formula	symmetry	system	theory	ionization potential [eV]
Tl2SeCl2Br4	No. 87	(101) face, 5.8-Å-thick slab	r2SCAN	6.90